* K2Te3 (Pnma, orthorhombic): r2SCAN+rVV10 B0 18 GPa
* CuPd6Ti (P4/mmm, tetragonal): r2SCAN meta-GGA B0 186 GPa
* PtY2Si2 (C2/m, monoclinic): r2SCAN meta-GGA B0 111 GPa
* Mn3V2Si3O12 (Ia-3d): r2SCAN+U B0 162 GPa
* Pt3MgO6 (Cmmm, orthorhombic): r2SCAN meta-GGA B0 212 GPa
* Ruddlesden-Popper Mo2Sr3O7: r2SCAN meta-GGA B0 159 GPa
* Rb2S3 (Cmc21): r2SCAN+rVV10 B0 19 GPa
* CdBeGe2P4 (I-4, tetragonal): r2SCAN meta-GGA B0 82 GPa
* CoLaSb2 (P4/nmm, tetragonal): r2SCAN meta-GGA B0 70 GPa
* SrSiF6 (R-3m, rhombohedral): r2SCAN meta-GGA B0 71 GPa
* Ga2FeMn (Pmmm, orthorhombic): r2SCAN meta-GGA B0 121 GPa
* ZnCu2SiSe3S (P1, triclinic): r2SCAN meta-GGA B0 75 GPa
* SrBi2O6 (P-31m): r2SCAN meta-GGA B0 83 GPa
* GaFe4Mn (P-3m1, trigonal): r2SCAN meta-GGA B0 122 GPa
* antiperovskite MgCo3C (Pm-3m): r2SCAN meta-GGA B0 182 GPa
* In3Ca (Pm-3m, cubic): r2SCAN meta-GGA B0 42 GPa